{"formula": "[WO(C2H4NO2)(OH)2(H2O)] in water", "case": "octahedral, doublet, ligand bound by 1 amine N and 1 carboxyl O; ligand, in any protonation state: glycinate", "xc": "B3LYP-D4/C-PCM with 12 explicit outer waters", "number of H-bonds accepted from outer-shell waters": 6}